| crystal | system | method | remark | integrated IR absorption intensity per cell, polarised along the surface normal [km/mol] |
|---|---|---|---|---|
| Mo(110) with no preadsorbed species | band of the bend of CH bonded to two C and two Mo (mixed with the C-C stretch of CH bonded to two C and two Mo; the 5th highest in wavenumber of 7 such; 2 modes per cell) at the reacting site after the step RuCp2 → Ru(C5H5)* + C5H5*, 1.1 nm² surface cell | r²SCAN+rVV10 | not checked against measurements; the product may have lower forms | 0.7 |